{"compound": "ReBO4", "space_group": "I41/amd", "method": "HSE06", "HSE06 Young's modulus [GPa]": 316, "elastic shear modulus μ at the HSE06 level [GPa]": 120, "modulus of volume elasticity [GPa]": 282}
{"compound": "Al2RuO6", "space_group": "P42/mnm, #136", "method": "r2SCAN", "net magnetization [μB per atom]": 0.22}
{"compound": "Ti3GaN", "space_group": "Pm-3m, #221", "method": "r2SCAN", "atomic volume [Å^3/atom]": 13.7}
{"compound": "Li3NiPd12B2", "space_group": "Cm, #8", "method": "r2SCAN", "crystal density [g/cc]": 9.09, "formation energy ΔE_cp relative to the most competing phases [meV atom⁻¹]": 24, "cohesion energy [eV/atom]": 4.25, "D(E_F) [per eV per atom]": 0.41}